Computed values

## the aqueous equilibrium [TeOF5]⁻ + HF ⇌ [TeF6(OH)]⁻
ωB97M-V/SMD//B3LYP-D4 with no outer waters results
remark: not checked against measurements, and ωB97M-V/SMD's mean absolute error on binding constants is 8.1 log units
log10 of the equilibrium constant at 25 °C: -10.6
standard Gibbs energy of reaction at 25 °C: 60.7 kJ/mol

## wurtzite GaN with Li on 8.33% of the cation sites and Si on 16.7% of the cation sites, stress-free, one quasi-random Ga36Si8Li4N48 cell
r²SCAN+rVV10 results
mean Born effective charge of N (perpendicular to c): -2.59 e
mean Born effective charge of N (along c): -2.69 e

## Si(100)-(2×1), with one H on each dimer atom, cell's unreacted Si-H bonds (6, held in place) around the step Si-H* + HfBr4 → Si-HfBr3* + HBr, 1.2 nm² cell
PBEsol Born charges results
remark: not checked against measurements; rough, from few k-points
summed infrared intensity of their stretches (before the step, field normal to the surface): 81 km/mol

## NH2/NH-terminated a-Si3N4 (4.3 NH2 nm⁻², 4.3 NH nm⁻²), etch step (*N)3Si(NH2) + HF(g) → (*N)2SiF(NH2) + *NH (HF breaking the Si-N back bond, with a neighbouring group of the surface as the proton's relay), Si site with initial Si-N bond lengths of 1.73, 1.73, 1.79 and 1.79 Å, cleavage of the 1.79 Å bond, 1.16 nm² surface cell
r²SCAN+rVV10 results
remark: its edge-sharing tetrahedra may be unusually reactive; one patch of a glass that a learned potential made; one site of one small amorphous model; the surface is metastable, as it has a lower form
calculated gap of the thin slab with its surface states (with the products adsorbed): 3.71 eV

## reaction Ru(EtCp)(dmpd)* + O* → Ru(CH3C(CH2)CHC(CH2)CH2)(EtCp)* + OH* on Ru(10-15), dmpd: 2,4-dimethylpentadienyl
r²SCAN+rVV10//rev-vdW-DF2 results
remark: this method puts whole depositions too far uphill
reaction energy (each species adsorbed separately): -0.98 eV

## reaction Al(C2H5)(Cp)* → Al(Cp)* + C2H5* on Al/Rh-terminated RhAl(110)
r²SCAN+rVV10//rev-vdW-DF2 results
remark: the same calculation in rev-vdW-DF2 missed its lab check
activation barrier from the adsorbed reactant: 1.23 eV

## interface model of monoclinic HfO2(001) on a-SiO2, O atom (bonded to 2 Si at 1.60 to 1.61 Å with an angle of 142°; 6.7 Å into the amorphous SiO2 from the interface) in a stack
PBEsol ΔSCF on HSE06 geometries results
remark: atoms' shifts narrowly missed their lab check; one small model of the interface; includes this model's interface dipole
core-level O 1s binding-energy shift (relative to the mean line inside the monoclinic HfO2): 1.74 eV
initial-state part of the O 1s shift (relative to the mean line inside the monoclinic HfO2): 0.00 eV
final-state (screening) part of the O 1s shift (relative to the mean line inside the monoclinic HfO2): 1.74 eV

## ZrHfO4 (space group Cmmm, no. 65), Al atom occupying a Hf lattice site
HSE06 results
remark: this charge state isn't settled
distance from the Al atom to its nearest neighbour, O (charge +3): 1.72 Å
displacement of the Al atom from the lattice site (charge +3): 0.57 Å
distance from the Al atom to its nearest neighbour, O (charge +2): 1.79 Å
displacement of the Al atom from the lattice site (charge +2): 0.35 Å
distance from the Al atom to its nearest neighbour, O (charge +1): 1.82 Å
displacement of the Al atom from the lattice site (charge +1): 0.29 Å

## interstitial F in a-InGaZnO4 cooled at a rate of 270 K ps⁻¹, q = -1, μ_3-fluoride, In–F = 2.15, 2.16, 2.55 Å
r2SCAN results
remark: a learned potential made the glass
highest harmonic wavenumber of the defect's atoms, with the host held: 432 cm-1
Bader charge of that F: -0.80 e

## gas-phase DEA reaction PO2Br + e⁻ → POBr⁻ + O
PBE0-D3(BJ)//ωB97X-D3(BJ) results
remark: not checked against measurements
thermochemical threshold energy at 0 K: 3.23 eV

## MoN (space group Pnma, no. 62), interstitial H (H_i) diffusion, ∥ [010] (fastest axis), w/o tunneling
RPBE + harmonic transition-state theory on rescaled r²SCAN geometries and vibrations results
remark: not checked against measurements; most of the impurity would be trapped at vacancies, so a measured diffusivity would be lower
log10 of the diffusivity in m²/s (100 °C): -16.1
log10 of the diffusivity in m²/s (400 °C): -11.5
log10 of the diffusivity in m²/s (800 °C): -9.4
activation energy of diffusion (Arrhenius slope at 400 °C): 0.76 eV
log10 of the diffusion prefactor D0 in m²/s (400 °C): -5.8

## CoSi2 (space group Fm-3m, no. 225), fluorite structure, uniaxial tension along [221], all other stress components relaxed
RPBE results
remark: the same calculation in r2SCAN missed its lab check; the structure may change to another form before the highest stress; the functionals may not fail in the same way
ideal tensile strength (first peak of the true stress): 27.5 GPa

## bare TiN(100) surface, reaction acetone → C3H5O* + H* (by C-H scission, on the surface's metal atoms), supercell area of 1.16 nm²
r²SCAN+rVV10 results
Bader charge of the reacting Ti atom at the transition state: 1.86 e
Bader charge of the reacting C atom at the transition state: -0.03 e
Bader charge of the reacting H atom at the transition state: -0.30 e

## step in which adsorbed CH3CH(CH3)NC(CH3)O and adsorbed O react to give adsorbed CH3CH(CH2)NC(CH3)O and adsorbed OH on Co(0001)
optB88-vdW//rev-vdW-DF2 results
remark: the same calculation in rev-vdW-DF2 missed its lab check
activation barrier from the separately adsorbed reactants: 1.56 eV

## aqueous half-reaction [Cu(C2O4)2(H2O)]²⁻ + e⁻ ⇌ [Cu(C2O4)2]³⁻ + H2O, ligand, in any protonation state: oxalate
ωB97M-V/C-PCM//B3LYP-D4 with no outer waters and a literature proton hydration energy results
remark: the same calculation in ωB97M-V/SMD missed its lab check
standard reduction potential vs SHE: -0.68 V

## the reaction SiBr2I2* → SiBr2I* + I* on Si-terminated NbSi2(10-12)
RPBE//rev-vdW-DF2 results
energy of the transition state relative to the gas-phase reactant: 0.36 eV

## Zr at the fcc Cu Σ9 (221)[1-10] symmetric tilt GB, solute coverage of one atom per 0.77 nm²
RPBE results
remark: only its sign in r2SCAN was checked against measurements
Rice-Wang change in the work of separation per solute atom (negative if embrittling) (solute at its most stable site on either fracture surface): 0.47 eV

## t-HfO2, Fe in an interstitial position, best-case growth conditions for incorporation, μ_Fe = 0 eV with the elemental standard state as zero
r²SCAN with HSE06 band edges results
remark: a lower state may be missing; an unsure finite-size correction; not checked against measurements
formation energy with Fermi level at valence band top (charge +6): -11.93 eV

## antipolar Pbca phase of HfO2 with La and Nb substituted on 6.25% and 6.25% of the cation sites, respectively, zero stress, one Hf28La2Nb2O64 special quasirandom structure (SQS)
PBEsol results
remark: not checked against measurements
energy relative to the polar Pca21 phase: -14.2 meV per formula unit

## gaseous InCl3⁺, doublet, cation of: indium trichloride
ωB97X-D3(BJ) results
harmonic wavenumber (mode 1 of 6 in ascending order): 56 cm-1
harmonic wavenumber (mode 2 of 6 in ascending order): 83 cm-1
harmonic wavenumber (mode 3 of 6 in ascending order): 189 cm-1
harmonic wavenumber (mode 4 of 6 in ascending order): 253 cm-1
harmonic wavenumber (mode 5 of 6 in ascending order): 363 cm-1
harmonic wavenumber (mode 6 of 6 in ascending order): 477 cm-1

## amorphous In-Ga-O with In:Ga = 3:1, In atom (neighbours O at 2.09, 2.15, 2.17, 2.24 and 2.39 Å; H at 1.82 Å; nearest metal In at 3.20 Å; 1.82 Å from the defect) at interstitial H (charge -1; as H on metal; nearest metals In at 1.8 Å, In at 1.9 Å, Ga at 2.8 Å, Ga at 3.0 Å and Ga at 3.7 Å)
HSE06 on r²SCAN geometries results
remark: such values missed their lab check, which had only other elements; a learned potential made the glass; usually not the lowest form at this charge
quadrupole coupling C_Q of ¹¹⁵In: 92 MHz
field-gradient asymmetry η: 0.29

## surface-bound SiF on the (211) facet of iridium, A = 1.09 nm²
optB88-vdW//rev-vdW-DF2 results
mean formation energy per adsorbate (0.9 per nm², against HF(g), SiH4(g) and H2(g)): -3.89 eV
mean formation energy per adsorbate (3.7 per nm², against HF(g), SiH4(g) and H2(g)): -3.66 eV
mean formation energy per adsorbate (4.6 per nm², against HF(g), SiH4(g) and H2(g)): -3.58 eV
mean formation energy per adsorbate (5.5 per nm², against HF(g), SiH4(g) and H2(g)): -3.50 eV
mean formation energy per adsorbate (7.3 per nm², against HF(g), SiH4(g) and H2(g)): -3.29 eV
mean formation energy per adsorbate (9.1 per nm², against HF(g), SiH4(g) and H2(g)): -3.10 eV

## Si30B8O72 model of borosilicate glass with four B for every 15 Si, reaction B-O + H2O → B-OH + H-O of one molecule with one B-O bond, one typical scissile bond of 1.36 Å, first coordination shell of the attacked B: 3 O, of the leaving O: 1 B and 1 Si subtending 150°
transition-state theory on r²SCAN+rVV10 results
remark: not checked against measurements; the glass is a bond-switching model; no tunnelling or back reaction
log10 of the prefactor in s⁻¹ (including the zero-point term, 25 °C): 14.7
log10 of the rate constant in s⁻¹ (once the molecule is beside the bond, 400 °C): 5.3
log10 of the rate per bond in s⁻¹ (in equilibrium with the gas at 1 bar, 400 °C): 0.7
log10 of the prefactor in s⁻¹ (including the zero-point term, 400 °C): 13.7
log10 of the rate constant in s⁻¹ (once the molecule is beside the bond, 900 °C): 8.5
log10 of the rate per bond in s⁻¹ (in equilibrium with the gas at 1 bar, 900 °C): 2.6

## hydrogen-covered silicon (001)-2×1 surface containing nonrebonded SB steps, reaction H* + H* → H2(g) (recombinative desorption) at two neighbouring atoms of a step's edge (Ge-H and Ge-H), surface supercell of 4.73 nm²
r²SCAN+rVV10 results
remark: this method missed its lab check on barriers; a spin crossing wasn't calculated; a state with two lone dangling bonds may have a lower, spin-polarized form
activation barrier: 1.90 eV
reverse barrier (from the adsorbed products): 0.02 eV